## osarsite (OsAsS) in P2_1/c
r²SCAN results
magnetic moment: 0.00 Bohr magnetons per atom

## orthorhombic BaPdRuO5 in Cmcm
r²SCAN results
magnetic moment: 0.00 Bohr magnetons per atom

## tetragonal TlCaF5 in P4/mmm
r²SCAN results
magnetic moment: 0.00 Bohr magnetons per atom

## tetragonal NaReO4 in I4_1/amd
HSE results
magnetic moment: 0.00 Bohr magnetons per atom

## LaFeO4 in I41/amd
r²SCAN results
magnetic moment: 0.00 Bohr magnetons per atom

## tetragonal Li3ZnH5 in I4/mcm
GGA-PBE results
magnetic moment: 0.00 Bohr magnetons per atom

## tetragonal LuAcO3 in I4/mcm
HSE results
magnetic moment: 0.00 Bohr magnetons per atom

## K3Y3Sb4 in I-43d
r²SCAN results
magnetic moment: 0.00 Bohr magnetons per atom

## tetragonal NaLaBe4N4 in I4/mcm
r2SCAN+rVV10 results
magnetic moment: 0.00 Bohr magnetons per atom

## tetragonal Tl2MgBr4 in I4/mmm
r2SCAN+rVV10 results
magnetic moment: 0.00 Bohr magnetons per atom

## ilmenite-type MgSnO3 in R-3
r2SCAN+rVV10 results
magnetic moment: 0.00 Bohr magnetons per atom

## tetragonal Cu2CoMnS4 in P-42_1m
r²SCAN results
magnetic moment: 0.00 Bohr magnetons per atom